First-principles data

| Formula | Space group | Functional | Volume [Å³ per atom] |
|---|---|---|---|
| BiY₂O₃Br₃ | Pmmn | r²SCAN+rVV10 | 20.6 |